{"compound": "vacancy-ordered double perovskite TiRb₂Cl₆", "system": "Sb_Ti center, 1 in every 4 substituted", "method": "PBE", "total magnetization of the cell [Bohr magnetons]": 0.999, "maximum local spin moment [Bohr magnetons]": 0.203}
{"compound": "Zn₄CdMgO₆", "space_group": "No. 1", "system": "N_O center (site 2 of 6), 1 in every 12 substituted", "method": "PBE", "remark": "doubtful: the moment doesn't fit the electron count, so bands are partly filled on this k-mesh", "total magnetization of the cell [Bohr magnetons]": 0.878, "maximum local spin moment [Bohr magnetons]": 0.272}
{"compound": "AlGa₃As₄", "space_group": "No. 38", "system": "neutral V_As center (next to 2 Al and 2 Ga), calculated in a cell of 32 atoms", "method": "PBEsol", "remark": "doubtful", "total magnetization of the cell [Bohr magnetons]": 0.221, "maximum local spin moment [Bohr magnetons]": 0.024}
{"compound": "ZnGaInO₄", "space_group": "No. 160", "system": "Cd_Ga center, 1 in every 4 substituted", "method": "PBE+D3", "remark": "doubtful", "total magnetization of the cell [Bohr magnetons]": 0.000, "maximum local spin moment [Bohr magnetons]": 0.000}
{"compound": "wulfenite (MoPbO₄)", "system": "Nb_Mo center, 1 in every 4 substituted", "method": "PBEsol", "remark": "doubtful: the moment doesn't fit the electron count, so bands are partly filled on this k-mesh", "total magnetization of the cell [Bohr magnetons]": 0.528, "maximum local spin moment [Bohr magnetons]": 0.045}
{"compound": "Sn₂ZnCdO₆", "space_group": "No. 146", "system": "In_Sn center (site 1 of 2), 1 in every 8 substituted", "method": "r2SCAN", "remark": "doubtful", "total magnetization of the cell [Bohr magnetons]": 0.000, "maximum local spin moment [Bohr magnetons]": 0.000}
{"compound": "LiNbO3-type MgSiO₃", "system": "neutral V_Si center, calculated in a cell of 40 atoms", "method": "PBE", "total magnetization of the cell [Bohr magnetons]": 4, "maximum local spin moment [Bohr magnetons]": 0.328}
{"compound": "GaInZn₃O₆", "space_group": "No. 160", "system": "neutral V_Zn center (site 2 of 3), calculated in a cell of 33 atoms", "method": "r2SCAN", "remark": "doubtful: the moment doesn't fit the electron count, so bands are partly filled on this k-mesh", "total magnetization of the cell [Bohr magnetons]": 1.84, "maximum local spin moment [Bohr magnetons]": 0.313}
{"compound": "Al₃GaZn₂O₈", "space_group": "No. 166", "system": "Cu_Zn center, 1 in every 4 substituted", "method": "PBE+D3(BJ)", "total magnetization of the cell [Bohr magnetons]": 1, "maximum local spin moment [Bohr magnetons]": 0.685}
{"compound": "Al₂GaF₉", "space_group": "No. 65", "system": "O_F center (site 4 of 4), 1 in every 18 substituted", "method": "rSCAN", "total magnetization of the cell [Bohr magnetons]": 1, "maximum local spin moment [Bohr magnetons]": 0.744}
{"compound": "CdMg₃F₈", "space_group": "No. 10", "system": "neutral V_F center (site 3 of 4), calculated in a cell of 24 atoms", "method": "mBJ", "remark": "doubtful", "total magnetization of the cell [Bohr magnetons]": 1, "maximum local spin moment [Bohr magnetons]": 0.136}
{"compound": "Al₃P₂As", "space_group": "No. 21", "system": "neutral As_Al center (next to 2 As and 2 P), calculated in a cell of 24 atoms", "method": "PBE+D3", "total magnetization of the cell [Bohr magnetons]": 0.000, "maximum local spin moment [Bohr magnetons]": 0.000}
{"compound": "LiH2OBr", "space_group": "Cmcm", "system": "Se substituting for Br, 1 in 8", "method": "PBE+D3(BJ)", "total magnetization of the cell [Bohr magnetons]": 1, "maximum local spin moment [Bohr magnetons]": 0.457}
{"compound": "Ga₂BiLaO₆", "space_group": "No. 146", "system": "neutral V_Ga center (site 1 of 2), calculated in a cell of 30 atoms", "method": "PBE", "remark": "doubtful: the moment doesn't fit the electron count, so bands are partly filled on this k-mesh", "total magnetization of the cell [Bohr magnetons]": 0.875, "maximum local spin moment [Bohr magnetons]": 0.096}
{"compound": "NbTl₃Se₄", "space_group": "No. 217", "system": "Mo_Nb center, 1 in every 4 substituted", "method": "PBE", "total magnetization of the cell [Bohr magnetons]": 0.997, "maximum local spin moment [Bohr magnetons]": 0.680}
{"compound": "AlCsO₂", "space_group": "No. 227", "system": "Zn_Al center, 1 in every 8 substituted", "method": "MS2", "total magnetization of the cell [Bohr magnetons]": 1, "maximum local spin moment [Bohr magnetons]": 0.125}